DFT results

BiLaPb2 [P4/mmm]; DFT-LDA; VRH shear modulus G 18.90 GPa; Young's modulus (Voigt–Reuss–Hill average) 51.28 GPa; highest Gamma-point phonon wavenumber of the calculated cell 122.7 cm-1; isotropic Poisson ratio (VRH) 0.356; isotropic aggregate VP 2.775 km s⁻¹; speed of sound (shear waves, polycrystal) 1.312 km s⁻¹
antimony arsenide (SbAs) [R3m], (11-20) surface plane, 6.1 Å thick film; GGA-PBEsol; E_vac − E_CBM 4.50 eV